With WC, we obtain for CaTi2O4 [Cmcm, No. 63] an electronic DOS in a window of about ±0.4 eV centered on the Fermi energy of 0.434 states/eV per atom. Calculations on V3SnO8 [P2, No. 3] (biaxially strained by +0.75% in the (100) plane) with DFT (r2SCAN) yield an electronic DOS in a window of about ±0.4 eV centered on the Fermi energy of 0.275 states/eV per atom, a spin polarisation of the electronic states near the Fermi level of 99.75 %, a highest spin magnetic moment among all atomic sites of 1.182 μ_B, a total energy per atom referenced to zero strain of 1.040 meV per atom and a mean in-plane stress (negative in compression) of 2.380 GPa. Calculations on Mn4NO [I41md] with hybrid DFT (HSE06) (remark: not the ground state) yield an electronic DOS in a window of about ±0.4 eV centered on the Fermi energy of 0.326 states/eV per atom, a spin polarisation of the electronic states near the Fermi level of -22.50 % and a highest spin magnetic moment among all atomic sites of 3.416 μ_B. With rMS-RPBEl, we obtain for RuZr5N5 [C2/m, No. 12] (+3% axial strain in the [100] direction) an electronic DOS in a window of about ±0.4 eV centered on the Fermi energy of 0.510 states/eV per atom. Calculations on AgTe2O5 [C2/c, No. 15] (in the AgSe2O5 lattice) with rev-vdW-DF2 yield an electronic DOS in a window of about ±0.4 eV centered on the Fermi energy of 0.241 states/eV per atom. Calculations on Si7C5Ge2 [R3m] with hybrid DFT (HSE06) yield an electronic DOS in a window of about ±0.4 eV centered on the Fermi energy of 0.159 states/eV per atom. Calculations on MnAu8Cu2 [C2/m, No. 12] (biaxially strained by +1.5% in the (100) plane) with DFT (r2SCAN) yield an electronic DOS in a window of about ±0.4 eV centered on the Fermi energy of 0.294 states/eV per atom, a spin polarisation of the electronic states near the Fermi level of -3.79 %, a highest spin magnetic moment among all atomic sites of 4.373 μ_B, a total energy per atom referenced to zero strain of 2.369 meV per atom and a mean in-plane stress (negative in compression) of 1.420 GPa. With rev-vdW-DF2, we obtain for Hf3PtS4Te4 [P2/m, No. 10] (biaxially strained by +2% in the (100) plane) an electronic DOS in a window of about ±0.4 eV centered on the Fermi energy of 0.315 states/eV per atom, a total energy per atom referenced to zero strain of 6.320 meV per atom and a mean in-plane stress (negative in compression) of 1.974 GPa. With SOGGA, we obtain for FeNi2B [Pnma, No. 62] an electronic DOS in a window of about ±0.4 eV centered on the Fermi energy of 0.790 states/eV per atom, a spin polarisation of the electronic states near the Fermi level of -48.86 % and a highest spin magnetic moment among all atomic sites of 2.301 μ_B. With AM05, we obtain for TiCu3Al8 [C222, No. 21] (at 6 GPa) an electronic DOS in a window of about ±0.4 eV centered on the Fermi energy of 0.395 states/eV per atom. With optB86b-vdW, we obtain for MoWZr2S8 [P3m1, No. 156] an electronic DOS in a window of about ±0.4 eV centered on the Fermi energy of 0.237 states/eV per atom. With DFT (r2SCAN), we obtain for Hf3Fe2Ni [I4/mmm, No. 139] (I4/mmm ordering, 67% unlike pairs) an electronic DOS in a window of about ±0.4 eV centered on the Fermi energy of 0.686 states/eV per atom and a relative energy vs. P4/mmm ordering of 5.963 meV per atom.